Computed values

formula; symmetry; case; method; result
NbZrTi2Si4; #6; -; DFT (PBEsol); D(E) averaged from about 0.2 eV below to about 0.2 eV above EF 0.452 states/eV per atom
HfTiO4; P21/c; +2% uniaxial strain along [100]; DFT (PBEsol); mean atomic volume 11.4 Å³/atom
HfWO5; #6; biaxially strained by +1.5% in the (100) plane; DFT (PBEsol); "longest W bond length in the first coordination shell 2.038 Å; lattice strain perpendicular to the (100) planes -0.877 %"
LiSi2N3; #36; [100]–[001] shear strain: +3.38%; HSE06@PBE; calculated minimum direct band gap 7.082 eV